Computed values

Compound	Symmetry	Case	Functional	Remark	ΔEf [eV]
Hf2TiTaN	P4/mmm	neutral tantalum vacancy defect, 40-atom cell, from the pure elements	r²SCAN+SOC	-	1.88
Cs2PbF6	P-3m1	neutral cesium vacancy defect, 27-atom cell, from the pure elements	PBEsol	-	7.26
K3BiO4	P-1	neutral oxygen self-interstitial, 32-atom cell, from the pure elements	r²SCAN+D3(BJ)	-	0.49
Ga2AlN2P	Imm2	neutral P-on-N antisite, 30-atom cell, from the pure elements	PBEsol	-	1.27
Ni3AuC	Pm-3m	neutral Ni-on-C antisite, 35-atom cell, from the pure elements	r²SCAN	-	2.24
SrLaIr	P3m1	neutral iridium vacancy defect, 27-atom cell, from the pure elements	vdW-DF-cx	doubtful: it includes the strain energy of another functional's geometry	0.52
TiIrRhGa	I-4m2	neutral Ga vacancy, 32-atom cell, from the pure elements	rev-vdW-DF2	doubtful: it includes the strain energy of another functional's geometry	2.72
Mg2Pt9Ga	P4/mmm	neutral platinum vacancy defect (site 3 of 4), 24-atom cell, from the pure elements	r²SCAN	-	1.94
Ca2RuPt3Si4	P-4m2	neutral platinum vacancy defect (5-fold site), 30-atom cell, from the pure elements	PBEsol	-	2.84
In8PAs3Sb4	R3m	neutral phosphorus self-interstitial, 48-atom cell, from the pure elements	MS1	doubtful: it includes the strain energy of another functional's geometry	1.88
NiTeS2	R-3m	neutral tellurium vacancy defect, 28-atom cell, from the pure elements	HSE06	doubtful: it includes the strain energy of another functional's geometry	-1.23
TiWN2	P3m1	neutral nitrogen vacancy defect (next to 4 W), 32-atom cell, from the pure elements	PET-OMat-S (machine-learned potential)	-	0.94
Hf6PtBi	Pm-3	neutral platinum vacancy defect, 32-atom cell, from the pure elements	PET-OMat-S (machine-learned potential)	-	4.78
HfFeCo4	F-43m	neutral antisite iron on the hafnium sublattice, 24-atom cell, from the pure elements	r²SCAN+rVV10	-	1.60
CaNiCu4	P-6m2	neutral calcium self-interstitial, 36-atom cell, from the pure elements	r²SCAN	-	2.87
Cd3S2Te	P3m1	neutral Cd vacancy (next to 4 S), 24-atom cell, from the pure elements	PBEsol	doubtful	2.97
In12GaSn3	P4/mmm	neutral antisite tin on the indium sublattice (site 5 of 5), 32-atom cell, from the pure elements	PBEsol	-	-0.06
Y3CuAl3	P-1	neutral Al vacancy (next to 2 Al), 28-atom cell, from the pure elements	SevenNet-l3i5 (machine-learned potential)	-	1.49
CdZn3S3Se	Amm2	neutral sulfur vacancy defect (next to 1 Cd and 3 Zn), 32-atom cell, from the pure elements	PBEsol	-	2.69
In2NP	Cm	neutral indium vacancy defect (site 5 of 6), 36-atom cell, from the pure elements	r²SCAN	-	5.08
MgTi2Pd4Zn	R-3m	neutral magnesium vacancy defect, 32-atom cell, from the pure elements	HSE06	doubtful: it includes the strain energy of another functional's geometry	2.18
Ti2CoNiSi2	Pmc21	neutral nickel vacancy defect, 24-atom cell, from the pure elements	r²SCAN+rVV10	doubtful: it includes the strain energy of another functional's geometry	2.63
Sc5Ni2Sn	Fmmm	neutral antisite nickel on the tin sublattice, 32-atom cell, from the pure elements	HSE06	doubtful: it includes the strain energy of another functional's geometry	1.27
SrInP	P3m1	neutral indium vacancy defect, 27-atom cell, from the pure elements	r²SCAN	doubtful	1.55